Computed values

Calculations on Cs2NaScH6 (#225) with DFT-PBEsol yield a formation energy per atom of -0.31 eV per atom.

With DFT-HSE06, we obtain for Mg4Ag3Ge (R-3m) (remark: doubtful: it includes the strain energy of another functional's geometry) a formation energy per atom of -0.18 eV per atom.

Calculations on LiSiGeAs3 (#9) with r2SCAN+D3(BJ) (remark: doubtful: it includes the strain energy of another functional's geometry) yield a formation energy per atom of -0.23 eV per atom.

With SevenNet-l3i5 (machine-learned potential), we obtain for V2PtSi2 (#127) a formation energy per atom of -0.48 eV per atom.